Computed values

compound  symmetry  system  theory  remark  result
reaction Ru(C6H6)(chd)* + O* → Ru(cyclo[CH2CHCHCHCHCH])(C6H6)* + OH* on Ru(10-15)  -  chd: 1,3-cyclohexadiene  harmonic transition-state theory on optB88-vdW//rev-vdW-DF2  the same calculation in rev-vdW-DF2 missed its lab check on barriers  lg(k$_f$/s⁻¹) at 200 °C, site-normalised, unit coverages -5.9; lg(k$_f$/s⁻¹) at 300 °C, site-normalised, unit coverages -2.6; lg(k$_f$/s⁻¹) at 400 °C, site-normalised, unit coverages -0.2; 300 °C reverse rate constant per site at unit coverages, log10(k/s⁻¹) -17.7
CH$_3$CH$_2$I(ads) → CH$_3$CHI(ads) + H(ads) on the Ir(111) surface  -  -  harmonic transition-state theory on rev-vdW-DF2  this method missed its lab check on barriers; a reactant or product has no intact minimum  log10 of the forward rate constant in s⁻¹ at 200 °C 4.7; log10 of the forward rate constant in s⁻¹ at 300 °C 6.0; log10 of the forward rate constant in s⁻¹ at 400 °C 7.0; log10 of the reactive uptake coefficient per gas-surface collision at T = 300 °C -0.5
4H-SiC  -  Zn on the C site ($\mathrm{Zn_{C}}$), on the 2b site with 4 Si neighbours at a mean 1.88 Å, in the growth that favours it most, with chemical potentials relative to the elements of 0 eV for Zn and -0.59 eV for C  r²SCAN with HSE06 band edges  not checked against measurements  defect formation energy of the +2 charge state for E$_F$ at the valence band edge 4.03 eV; defect formation energy of the +1 charge state for E$_F$ at the valence band edge 5.03 eV; defect formation energy of the 0 charge state for E$_F$ at the valence band edge 6.75 eV; defect formation energy of the -1 charge state for E$_F$ at the valence band edge 9.13 eV; defect formation energy of the -2 charge state for E$_F$ at the valence band edge 12.00 eV; energy of defect formation with the Fermi level at the gap centre 6.60 eV
mono-H-terminated Si(100)-(2×1) (one H bonded to each dimer atom)  -  etch step (*Si)SiCl3 → *SiCl + SiCl2(g) (SiCl2 leaving; once the site has reacted with 2 HCl), 1.18 nm² cell  r²SCAN+rVV10  not checked against measurements  ΔE to the adsorbed final state, prior to desorption 1.54 eV
gas-phase dissociative ionization e⁻ + Se(OEt) → Se + OEt⁺ (rearranged) + 2 e⁻  -  -  PBE0-D3(BJ)//ωB97X-D3(BJ)  not checked against measurements  thermochemical threshold at 0 K 8.72 eV
the aqueous equilibrium [Ca(H2O)9]²⁺ + H2PO4⁻ ⇌ [Ca(H2PO4)(H2O)7]⁺ + 2 H2O  -  ligand, in any protonation state: phosphate  LC-ωPBE-D3(BJ)/SMD//B3LYP-D4 with no outer waters  the same calculation in ωB97M-V/SMD missed its lab check; the method's mean absolute error on like measurements is 8.8 log units  decadic logarithm of the complexation constant at 25 °C 6.8
Cl atom elimination from HfCl$_2$(OH)$_2$ upon gas-phase electron capture to leave the HfCl(OH)$_2$⁻ anion  -  -  PBE0-D3(BJ)//ωB97X-D3(BJ)  not checked against measurements  thermochemical threshold at 0 K 4.56 eV
a-Ta$_2$O$_5$ (4.7 OH/nm²)  -  reaction C5H13O3Si* + H* → C5H14O3Si at a full inhibitor layer of trimethoxy(propyl)silane (bound by Si(nPr)(OMe)3 + H* → SiC5H13O2* + CH4O; 1.6 per nm²), 1.27 nm² cell  transition-state theory on HSE06-D3(BJ)//r²SCAN+rVV10  r2SCAN+rVV10 missed its lab check on layers' densities and losses; a higher saddle may lie on the way; one patch of a glass that a learned potential made; other bonds change too; the slab has a lower form  Arrhenius activation energy of the forward reaction at 250 °C 1.53 eV; log10 k$_{fwd}$ (k$_{fwd}$ in s⁻¹) at 250 °C -2.5; log10 of the reverse rate constant in s⁻¹ at 250 °C 3.0
reaction WO$_2$(NH$_2$)(g) + e⁻ → WO(NH$_2$)⁺(g) + O⁻(g) + e⁻  -  -  r²SCAN-D4//ωB97X-D3(BJ)  not checked against measurements; a ground state's spin is unsure  thermochemical threshold at 0 K 13.80 eV
a-Al$_2$O$_3$/a-InGaZnO$_4$ interface with a nearby oxygen vacancy  -  5.1 Å into the amorphous InGaZnO4 from interface 1, at a site bonded to 2 Ga + 2 Zn, Fermi level at the VBM of amorphous InGaZnO4, against O2 molecules  DFT-r2SCAN  one site in one model; includes a wider rearrangement of the stack; not converged with the cell's size; a lower structure may be missing; not checked against measurements  E$_f$ (q = +2) -0.50 eV
α-cristobalite SiO2(101) with 4.9 single silanols per nm²  -  reaction O-Hf(C5H5)(NMe2)2* + HCOOH → O-Hf(C5H5)(NMe2)(O2CH)* + HNMe2 (co-reactant's ligand exchange; following O-H* + HfCp(NMe2)3 → O-Hf(C5H5)(NMe2)2* + HNMe2; the grafted Hf is bonded to one O of the surface), 1.63 nm² cell  r²SCAN+rVV10  this method missed its lab check on barriers  transition-state energy relative to the adsorbed state 0.06 eV; TS energy vs. separated reactants -0.39 eV; E$_a$,rev (from adsorbed products) 1.04 eV; ΔE‡_overall, largest rise from any state to a subsequent one, desorption step included 0.65 eV
fluorinated m-HfO$_2$($\bar{1}$11) (18.3 F/nm²) with adsorbed WF$_6$  -  coverage 0.76 per nm², intact  r²SCAN+rVV10  the surface is metastable, as it has a lower form; a bond of the surface opens  adsorption-induced deformation energy of the surface 0.23 eV; E$_{def}$(adsorbate) 0.10 eV; adsorbate-slab interaction energy, excluding deformation energies -0.85 eV; adsorption energy contribution from nonlocal vdW correlation -0.34 eV
α-GeSe  Pnma  Hf on Ge's site  DFT-HSE06  a further charge may be stable  most positive stable charge state 2 e; minimum stable charge q$_{min}$ 0.00 e
amorphous In-Zn mixed oxide with a molar In-to-Zn ratio of 1:3  -  O atom (bonded to 3 In and 1 Zn; 3.20 Å from the defect) at interstitial H (charge +1; as a hydroxyl; nearest metals Zn at 2.3 Å, Zn at 2.3 Å, Zn at 2.5 Å, Zn at 2.5 Å and In at 2.6 Å)  DFT-r2SCAN  not checked against measurements; a learned potential made the glass; without the cell's charged background, about 0.2 eV higher per unit of positive charge; with the core hole its sign may differ  initial-state O 1s core-level shift (CLS) from the mean O binding energy in the defect-free film 0.10 eV; initial-state contribution to the O 1s binding energy shift, referenced to the same atom with no defect present 0.05 eV
the gas-phase reaction Ru2F10 → 2 RuF5  -  -  optB88-vdW//PBE0-D3(BJ)  not checked against measurements; a ground state's spin is unsure  ΔH$_{diss}$(298 K) 178.1 kJ/mol
clean (110) surface of molybdenum  -  surface Mo atom (bonded to 10 Mo, and to C of the adsorbate; level with the adsorbate-free surface's top heavy atom; one of 2 alike) beside intact adsorbed aniline, coverage 0.89 per nm²  r²SCAN ΔSCF on r²SCAN+rVV10 geometries  its lab check passed, but had no case like this  Mo 3d5/2 core-level binding energy (CLBE, Fermi-level reference, aligned to one measured peak) 227.70 eV; Mo 3d5/2 relative binding energy (substrate line set to zero) -0.20 eV; initial-state contribution to the Mo 3d5/2 core-level shift relative to the substrate peak -0.10 eV; screening component of the substrate-referenced molybdenum 3d5/2 binding-energy shift -0.10 eV
(Na, F) co-substituted perovskite SrTiO$_3$ (1 Na on Sr sites and 1 F on O sites per 8 formula units)  -  lowest arrangement found, stress-free, space group Cm, pseudocubic axes a ≤ b ≤ c  DFT-PBEsol  the same calculation in PBEsol on the r2SCAN+rVV10 structure missed its lab check  electronic dielectric constant along a 5.97; b-axis optical permittivity 5.97; ε$_∞$ (E ∥ c) 5.73
interstitial H near the SiO$_2$/Si(110) interface  -  0.2 Å into the Si from interface 1, bonded to 1 Si at charge +1, bonded to 1 Si at charge -1  DFT-HSE06  one site in one model  net magnetic moment (spin only) in charge state +1 0.00 μ_B; nearest-neighbour distance of the H atom (H–Si), q = +1 1.475 Å; IAO atomic charge of H for the defect in charge state +1 -0.09 e
cubic Rh  Fm$\bar{3}$m, #225  vacancy-mediated jump of one Al solute atom into an adjacent vacant Rh site, 2.69 Å jump with fractional vector 0, 0.5, 0.5  RPBE  not checked against measurements  migration energy E$_m$ 0.67 eV
CuSe  Cmcm  r2SCAN structure, axes a < b < c  HSE06 + Boltzmann transport with a constant mean free path  not checked against measurements  transverse orbital magnetoresistance Δρ/ρ at Bλ = 100 T nm (averaged over three axes) 0.79 %; transverse orbital magnetoresistance Δρ/ρ at Bλ = 1000 T nm (averaged over three axes) 30 %; orbital Δρ/ρ (B ∥ I, three-axis average, Bℓ = 100 T nm) 0.42 %; orbital Δρ/ρ (B ∥ I, three-axis average, Bℓ = 1000 T nm) 5.4 %
the gas-phase dissociation Al(acac)3 → Al(acac)2 + acac  -  acac: acetylacetonato  B2GP-PLYP-D3(BJ)//ωB97X-D3(BJ)  not checked against measurements  bond dissociation energy at 0 K 4.71 eV
the gas-phase reaction Hf(N(CH3)2)4 + SiH3NHSiH3 → Hf(N(SiH3)2)(N(CH3)2)3 + HN(CH3)2  -  second reactant: a molecular model of an imide bridge; surface modeled: silicon nitride  r²SCAN-D4//ωB97X-D3(BJ)  not checked against measurements  activation enthalpy at 298 K relative to the separated reactants on the singlet surface -17.6 kJ/mol
Mg-doped polar orthorhombic Hf$_{0.5}$Zr$_{0.5}$O$_2$ (Pca2₁) with Mg on 3.12% of cation sites and charge-compensating vacancies on 1.56% of O sites  -  clamped to the polar phase's (111) plane at -1% biaxial strain, in its own lowest orientation, one quasi-random Zr16Hf15MgO63 cell  DFT-r2SCAN  not checked against measurements  shortest axis of the pseudocubic unit cell 5.040 Å; length of the middle pseudocubic axis 5.071 Å; largest pseudocubic lattice parameter 5.235 Å
a-InGaZnO$_4$ model prepared by cooling at 3 K/ps  -  O atom (bonded to 2 Ga and 1 Zn at 1.86 to 1.98 Å), defect-free, quenched sample 4  LAK on r²SCAN geometries  such values missed their lab check; a learned potential made the glass  oxygen-17 quadrupolar coupling C_Q 4.76 MHz